| Formula | System | Method | Remark | Excess energy per surface area (mean of both faces, relative to the crystal and free NH3 and H2O at 0 K) [J/m²] | Energy relative to the bulk monoclinic (P21/c) phase and free NH3 and H2O at 0 K [meV per cation] |
|---|---|---|---|---|---|
| a free-standing (111) film of 5 cation layers cut from cubic (Fm-3m) HfO2 | with 2 × (O replaced by NH) on each face per 44 Å² cell | PBEsol on r2SCAN+rVV10 geometries | not checked against measurements; the film left that phase as it relaxed, and what it became depends on the search | 1.598 | 642.2 |